First-principles data

[r2SCAN] Mn₂Ir₂Al (space group I4/mmm): modulus of elasticity in shear = 98 GPa, modulus of elasticity = 247 GPa
[r2SCAN] Li4NbO5 (space group P-1): modulus of elasticity in shear = 53 GPa, modulus of elasticity = 132 GPa
[r²SCAN+rVV10] Mg3TeO6 (space group R3): modulus of elasticity in shear = 90 GPa, modulus of elasticity = 225 GPa
[r2SCAN] wolframite-type MnMoO₄: modulus of elasticity in shear = 49 GPa, modulus of elasticity = 131 GPa
[r2SCAN] ScVN2 (space group P63/mmc): modulus of elasticity in shear = 197 GPa, modulus of elasticity = 477 GPa
[r2SCAN] Ti₅VCrBi (space group Pmm2): modulus of elasticity in shear = 40 GPa, modulus of elasticity = 105 GPa
[r2SCAN] Cr₆CN₃ (space group R3): modulus of elasticity in shear = 115 GPa, modulus of elasticity = 286 GPa
[r²SCAN+U] Cu₃GeSi₂O₉ (space group P2₁/m): modulus of elasticity in shear = 28 GPa, modulus of elasticity = 71 GPa
[r2SCAN] Fe₂MnSi (space group Fm3̄m): modulus of elasticity in shear = 138 GPa, modulus of elasticity = 344 GPa
[r2SCAN] MnRhGa (space group P3m1): modulus of elasticity in shear = 64 GPa, modulus of elasticity = 168 GPa
[r2SCAN] Ta₂VC₂ (space group R3̄m): modulus of elasticity in shear = 172 GPa, modulus of elasticity = 426 GPa
[PBEsol] LiZr₁₀CoPd₁₀Pb₁₀ (space group C222): modulus of elasticity in shear = 47 GPa, modulus of elasticity = 125 GPa
[r²SCAN+rVV10] Ca₈As₅S (space group I4̄): modulus of elasticity in shear = 28 GPa, modulus of elasticity = 72 GPa
[r2SCAN] VN (space group P63/mmc): modulus of elasticity in shear = 230.8 GPa, modulus of elasticity = 567 GPa; vs observed: VN (NaCl type, Fm-3m): shear modulus 142 GPa; VN (cubic, Fm-3m): Young's modulus 380 GPa (298 K)
[r²SCAN+rVV10] In₂SiTe₅ (space group C2): modulus of elasticity in shear = 13 GPa, modulus of elasticity = 33 GPa
[r2SCAN] HfRuB₂ (space group Pnma): modulus of elasticity in shear = 138 GPa, modulus of elasticity = 351 GPa
[r²SCAN+rVV10] TiBi₂ (space group I4/mcm): modulus of elasticity in shear = 42.1 GPa, modulus of elasticity = 107 GPa
[r²SCAN+U] NaCuMnGeO4 (space group I-4): modulus of elasticity in shear = 24 GPa, modulus of elasticity = 66 GPa
[r2SCAN] cubic perovskite SrCoO3 (space group Pm-3m): modulus of elasticity in shear = 74 GPa, modulus of elasticity = 192 GPa
[r²SCAN+rVV10] Sc3Hf2Co2Pd4In2Sb3 (space group I-4m2): modulus of elasticity in shear = 54 GPa, modulus of elasticity = 141 GPa
[r²SCAN+rVV10] MgAl₂TeSe₃ (space group P2/m): modulus of elasticity in shear = 19 GPa, modulus of elasticity = 47 GPa
[r²SCAN+rVV10] LiCuIn₂Te₄ (space group P222₁): modulus of elasticity in shear = 16 GPa, modulus of elasticity = 42 GPa
[r²SCAN+rVV10] Rb₂PaTiTe₆ (space group Fm3̄m): modulus of elasticity in shear = 19 GPa, modulus of elasticity = 51 GPa
[r2SCAN] V₂NiH₆ (space group C2/m): modulus of elasticity in shear = 41 GPa, modulus of elasticity = 112 GPa
[r2SCAN] Mn₉Ga₅Al₂ (space group P4/mmm): modulus of elasticity in shear = 68 GPa, modulus of elasticity = 161 GPa
[r2SCAN] ZrTiVCrGe₂ (space group P2₁/m): modulus of elasticity in shear = 83 GPa, modulus of elasticity = 204 GPa
[r2SCAN] Ta₂TcO₇ (space group I4̄m2): modulus of elasticity in shear = 66 GPa, modulus of elasticity = 180 GPa
[r2SCAN] MgZr2CN2 (space group P-3m1): modulus of elasticity in shear = 141 GPa, modulus of elasticity = 343 GPa
[r2SCAN] ZrTaMn₃Ni (space group R3m): modulus of elasticity in shear = 101 GPa, modulus of elasticity = 242 GPa
[r²SCAN+U] Co4VO6(PO4) (space group C2): modulus of elasticity in shear = 63 GPa, modulus of elasticity = 163 GPa
[r2SCAN] Co3NiAlSi3 (space group P1): modulus of elasticity in shear = 123 GPa, modulus of elasticity = 311 GPa
[r2SCAN] Hf₂TaC₂N (space group R3̄m): modulus of elasticity in shear = 166 GPa, modulus of elasticity = 417 GPa